Computed values

| crystal | system | method | shortest H(adsorbate)-Co(surface) bond length [angstrom] |
|---|---|---|---|
| atomic hydrogen on the bare Co(0001) surface | surface concentration 1.19E14 cm-2 | vdW-DF2 | 1.78 |